{"formula": "HF2⁻-induced Si-Si cleavage in water of the SiH2-SiH2 linkage in the cyclic a-Si model cluster SiH2(SiH2)5", "case": "3 further explicit waters, etchant at 1 mol/L, associative path", "xc": "PBE0-D3(BJ)/SMD//B3LYP-D4", "remark": "this method missed its lab check", "ΔG‡ at 25 °C (maximum rise in G from the reactants or any prior minimum) [kJ/mol]": 107.0, "log10 of the per-bond transition state theory rate in s⁻¹ at 25 °C in 1 M etchant": -6.0}
{"formula": "aqueous [Mg(C2HO4)(H2O)4]⁺", "case": "octahedral, singlet, ligand bound by 2 carboxyl O, protonated at carboxyl O; ligand, in any protonation state: oxalate", "xc": "ωB97M-V/SMD//B3LYP-D4 with no outer waters", "lowest Mg–O(carboxyl) Wiberg bond index": 0.08, "highest Wiberg bond index for coordination of the ligand's carboxyl oxygen to magnesium": 0.10, "lowest Mg–OH2 Wiberg bond index": 0.09, "maximum Mg–OH₂ Wiberg bond index": 0.10}
{"formula": "redox couple [SnCl2(OH)2(H2O)2] + 2 H⁺ + 2 e⁻ ⇌ [SnCl2(H2O)] + 3 H2O (aq)", "xc": "r2SCAN-D4/SMD//B3LYP-D4 with 12 explicit outer waters", "remark": "the method's mean absolute error on like measurements is 0.30 V", "standard reduction potential on the SHE scale [V]": 0.15}
{"formula": "aqueous-phase ligand exchange between [NbO(C2H3O2)(OH)2(H2O)2] and C2H4O2 yielding [NbO(C2H3O2)(C2H4O2)(OH)2(H2O)] + H2O", "case": "ligand, in any protonation state: acetate", "xc": "ωB97M-V/SMD//B3LYP-D4 with 12 explicit outer waters", "remark": "not checked against measurements, and ωB97M-V/SMD's mean absolute error on binding constants is 2.5 log units", "decimal logarithm of the equilibrium constant K at 25 °C": -0.6, "standard Gibbs energy of reaction (ΔrG°) at 25 °C [kJ/mol]": 3.4}